Substitutional N adjacent to substitutional P in diamond-cubic Ge in Fd-3m (at the measured lattice, charge 0, atom: Ge with 1 N at 1.94 Å and 3 Ge at 2.45 to 2.53 Å, 1.9 Å from the defect) was studied in PBEsol ΔSCF on r2SCAN geometries (remark: such values missed their lab check; one k-point can split like atoms by about 0.3 eV), where its Ge 2p BE shift vs. pristine crystal equals 0.38 eV.

Within r2SCAN ΔSCF on HSE06 geometries, a Ge atom (bonded to 2 O at 1.76 to 1.79 Å and 2 Ge at 2.44 to 2.54 Å; 0.5 Å into the amorphous GeO2 from the interface) in a stack of model 2 of the GeO₂/Ge(001) interface (remark: atoms' shifts narrowly missed their lab check; one small model of the interface; includes this model's interface dipole) is found to have a germanium 2p binding energy minus its average over the interior of the Ge layer of 0.79 eV.

Interstitial Ge in zinc-blende SiGe in F-43m (an ordered alloy, charge 0, atom: Ge with 4 Si at 2.38 to 2.57 Å and 1 Ge at 2.61 Å, bonded to the defect's own Ge) was studied in HSE06 ΔSCF on r2SCAN geometries (remark: such values missed their lab check; metastable, as the same atoms form a lower defect; one k-point can split like atoms by about 0.3 eV), where its Ge 2p BE shift vs. pristine crystal equals 0.24 eV.

Within HSE06 ΔSCF on r2SCAN geometries, a Ge-site vacancy in alpha-quartz GeO₂ (charge -4, atom: Ge with 5 O at 1.78 to 1.92 Å and 1 Ge at 2.69 Å, 1.9 Å from the defect) (remark: such values missed their lab check; an unsure alignment) is found to have a Ge 2p BE shift vs. pristine crystal of -2.45 eV.